According to PBEsol on rescaled r2SCAN geometries, N trapped at a vacancy of C in Mo2C in Pbcn, no. 60 (remark: not checked against measurements; the lowest interstitial has a host atom off its site, which may take a high barrier to reach; in the undisturbed crystal it would dissolve less, bind to vacancies more strongly and perhaps move faster) has a base-10 logarithm of the number of vacancies per host atom needed to bind half of the nitrogen atoms at 100 °C of -27.9, a base-10 logarithm of the number of vacancies per host atom needed to bind half of the nitrogen atoms at 400 °C of -15.5 and a base-10 logarithm of the number of vacancies per host atom needed to bind half of the nitrogen atoms at 800 °C of -9.7.